First-principles data

r2SCAN+rVV10 gives h-BN-like GaN with 16.7% Lu substitution on the cation sublattice, layers constrained to be planar (clamped to the wurtzite phase's (0001) plane at -2% biaxial strain, one quasi-random Ga40Lu8N48 cell) (remark: not checked against measurements) an energy relative to the wurtzite film of 554.2 meV per formula unit.

DFT (LDA) predicts that h-BN-like AlN with 16.7% Y substitution on the cation sublattice, layers constrained to be planar (clamped to the wurtzite phase's (0001) plane at +3% biaxial strain, one quasi-random Al40Y8N48 cell) (remark: not checked against measurements) has an energy relative to the wurtzite film of 183.6 meV per formula unit.

HSE06 on r2SCAN+rVV10 geometries gives h-BN-like AlN with 25% Sc substitution on the cation sublattice, layers constrained to be planar (clamped to the wurtzite phase's (0001) plane at -1% biaxial strain, one quasi-random Al36Sc12N48 cell) (remark: not checked against measurements) an energy relative to the wurtzite film of 353.1 meV per formula unit.

DFT-PBEsol gives h-BN-like GaN with 16.7% Y substitution on the cation sublattice, layers constrained to be planar (clamped to the wurtzite phase's (0001) plane at -3% biaxial strain, one quasi-random Ga40Y8N48 cell) (remark: not checked against measurements) an energy relative to the wurtzite film of 518.2 meV per formula unit.

HSE06 on r2SCAN+rVV10 geometries predicts that h-BN-like AlN with 16.7% Lu substitution on the cation sublattice, layers constrained to be planar (clamped to the wurtzite phase's (0001) plane at -2% biaxial strain, one quasi-random Al40Lu8N48 cell) (remark: not checked against measurements) has an energy relative to the wurtzite film of 537.9 meV per formula unit.

DFT (r2SCAN) predicts that h-BN-like Al0.75Sc0.25N with 8.33% La substitution on the cation sublattice, layers constrained to be planar (clamped to the wurtzite phase's (0001) plane at +1% biaxial strain, one quasi-random Al32Sc12La4N48 cell) (remark: not checked against measurements) has an energy relative to the wurtzite film of 287.0 meV per formula unit.

DFT (r2SCAN) gives layered hexagonal (held flat) Al0.75Sc0.25N with La on 16.7% of the cation sites (clamped to the wurtzite phase's (0001) plane at +3% biaxial strain, one quasi-random Al28Sc12La8N48 cell) (remark: not checked against measurements) an energy relative to the wurtzite film of 189.0 meV per formula unit.

DFT-PBEsol predicts that layered hexagonal (held flat) GaN with Gd on 8.33% of the cation sites (clamped to the wurtzite phase's (0001) plane at +1% biaxial strain, one quasi-random Ga44Gd4N48 cell) (remark: not checked against measurements) has an energy relative to the wurtzite film of 442.0 meV per formula unit.